{"formula": "Mg2LaCuP3", "sg": "P63/mmc", "xc": "PET-MAD-S 1.6 (machine-learned potential)", "lowest optical phonon frequency at Γ (imaginary shown as negative) [1/cm]": 24.71}